Simulation summary

crystal; space group; functional; result
ZrCo4Ni; F-43m; r2SCAN; "unscreened Drude plasma energy 3.44 eV; energy of the lowest plasmon mode 10.13 eV; LSPR quality factor −ε′/ε″ (λ = 633 nm) 0.08; fraction of incident sunlight absorbed by an opaque specimen 36 %; luminous transmittance of a 10 nm thick film 19 %; average interband contribution to Im(ε) in the 800–2500 nm range 56"
Al5FeRh4; P4/mmm, tetragonal; r2SCAN; "mean net atomic charge of Fe from Bader analysis -1.99 e; mean net atomic charge of Rh from Bader analysis -2.07 e; mean net atomic charge of Al from Bader analysis 2.06 e"
MgTa2Co3Sb3; Cc; r2SCAN+SOC; "magnitude of the valence-band spin splitting 18 meV; spin-orbit-induced spin splitting in the conduction band 1 meV; conduction-band spin-splitting constant α 0.07 eV Å"
Mg2Rh3Sc; P-3m1, trigonal; r2SCAN; "closest Mg–Rh contact distance 2.66 Å; closest Sc–Rh contact distance 2.70 Å"
HNaS; P2_1/m, monoclinic; r2SCAN shifted to the HSE06 gap; "direct absorption onset at α = 1 μm⁻¹ 4.45 eV; calculated absorption onset energy minus bandgap 0.04 eV; direct absorption onset at α = 10 μm⁻¹ 5.26 eV; α_direct at λ = 589 nm 0.00 per μm; theoretical maximum power conversion efficiency of a 0.5 μm thick solar cell from direct absorption 0.0 %"
Ba4NTe2; I4/mmm, tetragonal; r2SCAN+rVV10; "interband part of Im ε(ω) at a photon energy of 3 eV 2.3; interband part of Im ε(ω) at a photon energy of 5 eV 5.9"
Ca2Cu3IrSn4; P-4m2, tetragonal; r2SCAN; "mean net atomic charge of Ca from Bader analysis 1.44 e; mean net atomic charge of Ir from Bader analysis -1.28 e; mean net atomic charge of Cu from Bader analysis -0.40 e; mean net atomic charge of Sn from Bader analysis -0.10 e"
KCdBr2Cl; P21/m; r2SCAN+rVV10; "m_h* (∥ b) 3.3 m0; effective mass of holes at an angle of 5° to [10−1] 4.7 m0; effective mass of holes at an angle of 3° to [101] 14 m0"